Simulation summary

| crystal | symmetry | case | method | remark | result | observed |
|---|---|---|---|---|---|---|
| Ta2O5 | Pnma | (010) surface, on: cation | r²SCAN | with the H2O split | energy change upon H2O adsorption on a metal or metalloid ion -1.08 eV; E_ads(H2O) − E_ads(NH3) on a metal or metalloid ion 0.23 eV | - |
| K2S11 | C2 | - | HSE06 | - | calculated direct band gap 2.57 eV | - |
| F3O6SbTa2 | I222, No. 23 | - | HSE06 | - | calculated bandgap 5.29 eV | - |
| Ta26W3Bi | P4/mmm | - | r2SCAN+rVV10 | - | E_form 0.03 eV/atom | - |
| tetragonal S2Si | I-42d, No. 122 | Al dopant on a Si site (Al_Si) | the study of a defect (r2SCAN, against HSE06's band edges, with one trapped carrier's self-interaction removed) | - | E_f(defect) at E_F = (E_V + E_C)/2 for the most favorable chemical potentials -0.02 eV | - |
| N12Nb6Sc5 | R-3m, No. 166 | - | r²SCAN | - | ρ 6.38 g cm⁻³; E_compound − E_competing phases 54 meV per atom; cohesion energy 6.75 eV/atom; density of states at the Fermi level 0.18 per eV per atom | - |
| Sc2Se3 | Fddd, No. 70 | - | r2SCANh | - | calculated bandgap 1.52 eV | band gap = 2.13 eV |
| Ge7Ni24S6 | P1, No. 1 | - | r2SCAN+rVV10 | - | average volume per atom 13.1 Å³/atom | - |
| CsV8MoSn6Sb5 | Cmmm | - | r2SCAN+rVV10 | - | ρ 6.75 g cm⁻³; E_compound − E_competing phases 25 meV per atom; cohesion energy 4.08 eV/atom; density of states at the Fermi level 0.19 per eV per atom | - |
| ordered Sr0.25Ca0.75Se | P-3m1, No. 164 | - | r2SCAN+rVV10 | - | average volume per atom 27.3 Å³/atom | - |
| CLaRu2Si | Cmcm, No. 63 | - | r²SCAN | - | G 73 GPa; Young modulus 192 GPa | - |
| (120)-oriented ordered In0.25Al0.75N surface | Pmn21, No. 31 | - | r²SCAN | - | γ_surf 2.10 J m-2 | - |